[DFT (r2SCAN)] ScV2Ru3 in P4/mmm: stiffness coefficient c11 = 384 GPa, stiffness coefficient c12 = 134 GPa, stiffness coefficient c13 = 136 GPa, stiffness coefficient c33 = 338 GPa, stiffness coefficient c44 = 93.0 GPa, stiffness coefficient c66 = 82.2 GPa
[DFT (r2SCAN)] La5Cu4Zn in P4/mmm: stiffness coefficient c11 = 83.0 GPa, stiffness coefficient c12 = 40.6 GPa, stiffness coefficient c13 = 42.0 GPa, stiffness coefficient c33 = 81.3 GPa, stiffness coefficient c44 = 23.2 GPa, stiffness coefficient c66 = 25.0 GPa
[r2SCAN+U+rVV10 shifted to the HSE06 gap] Tl2Mn(SO4)2·6H2O in P21/c: n∞ = 1.65, optical dielectric constant = 2.71, real refractive index (589 nm) = 1.67, long-wavelength refractive-index anisotropy = 0.012, double refraction for 589 nm light = 0.012, νd = 49 [experiment: refractive index = 1.6047 (schönite type, single crystal, at 656.3 nm, greatest principal value, 298 K, prism method), size of the birefringence = 0.0223 (monoclinic Tutton's salt, single crystal, at 589 nm)]
[DFT (r2SCAN)] Sr2Pt4Ge3Bi in P-4m2: electronic density of states at the Fermi level N(EF) = 0.45 per eV per atom
[DFT (r2SCAN)] Ca3PtAu2 in Cmmm: bulk elastic modulus = 61 GPa
[r2SCAN+rVV10] C11H11ClN2O2S in P-1: me* = 8.20 mₑ
[r2SCAN+SOC] C6H24Cl6N3Sb in P-1: valence-band spin splitting = 0.00 meV, spin-splitting parameter α of the valence band = 0.00 eV Å, spin splitting of the conduction band = 0.00 meV, conduction-band spin-splitting constant α = 0.00 eV Å
[DFT (r2SCAN)] Zr2NbPt in Ama2: stiffness coefficient c44 = 97.0 GPa, stiffness coefficient c55 = 51.2 GPa, stiffness coefficient c66 = 51.4 GPa
[DFT (r2SCAN)] Sc4AlC2Bi in P-6m2: dip position in the reflection spectrum = 410 nm, reflectance at the dip minimum = 36 %
[r2SCAN+rVV10] La6Sb5P in C2/m: stiffness coefficient c44 = 49.5 GPa, stiffness coefficient c55 = 49.8 GPa, stiffness coefficient c66 = 36.3 GPa, stiffness coefficient c15 = -18.7 GPa, stiffness coefficient c25 = 18.8 GPa, stiffness coefficient c35 = 0.1 GPa
[r2SCAN+rVV10] C16H13BN2 in P21: C 2p orbital occupancy per atom = 2.8, occupied C 2p band center relative to the valence band maximum = -5.60 eV, H 1s orbital occupancy per atom = 0.7, occupied H 1s band center relative to the valence band maximum = -6.91 eV, B 2p orbital occupancy per atom = 1.6, occupied B 2p band center relative to the valence band maximum = -5.78 eV
[DFT (r2SCAN)] YPt7Sn2P2 in I4/mmm: bulk elastic modulus = 147 GPa
[DFT (r2SCAN)] Cu2Ge3O8 in C2/m: b-axis electron effective mass = 31 mₑ, electron effective mass at 28° from the normal to the bc plane = 33 mₑ
[DFT (r2SCAN)] BaAu2Zn5 in Immm: Ba 5p orbital occupancy per atom = 6.0, centre of gravity of the occupied Ba 5p states with respect to the Fermi energy = -13.43 eV, Au 5d orbital occupancy per atom = 9.8, centre of gravity of the occupied Au 5d states with respect to the Fermi energy = -4.95 eV, Zn 3d orbital occupancy per atom = 10, centre of gravity of the occupied Zn 3d states with respect to the Fermi energy = -7.43 eV
[DFT (r2SCAN)] MgCoRhGa in F-43m: CIE 1976 lightness = 83, color coordinate a* = -1, b* value = 8, C* (CIELAB color) = 8
[r2SCAN+rVV10] Mn3CrS8 in R-3m: ΔHf = -0.8 eV atom⁻¹
[DFT (r2SCAN)] Zr2CoAl3 in P63/mmc: real dielectric function ε1(633 nm) = 5.4, Im(ε) at 633 nm = 22
[r2SCAN+U+rVV10] MnH10As4O16 in P-1: ΔHf = -1.3 eV atom⁻¹
[r2SCAN+rVV10] BaSrMnTe3 in Pnma: ΔHf = -1.6 eV atom⁻¹
[r2SCAN+rVV10] CsNaTcCl6 in P-31c: hole effective mass in the ab plane = 6.1 mₑ, effective mass of holes in the c direction = 24 mₑ
[DFT (r2SCAN)] beta-silver metavanadate in Cm: stiffness coefficient c11 = 86.9 GPa, stiffness coefficient c12 = 74.6 GPa, stiffness coefficient c13 = 61.4 GPa, stiffness coefficient c22 = 244 GPa, stiffness coefficient c23 = 96.8 GPa, stiffness coefficient c33 = 111 GPa
[r2SCAN+U] FrZnNiF6 in Imma: Vzz(Ni) = -13.8 ×10²¹ V/m², electric field gradient asymmetry η at the nickel nucleus = 0.01, Ni quadrupolar coupling magnitude = 54.0 MHz, highest-frequency Ni NQR line = 27.0 MHz
[DFT (r2SCAN)] Ir3Zn in Imm2: bulk resistivity times mean free path along the axis where the product is largest = 20.7 ×10⁻¹⁶ Ω m²
[DFT (r2SCAN)] KMg3AlSi3O10(OH)2 in P1: me* = 0.56 mₑ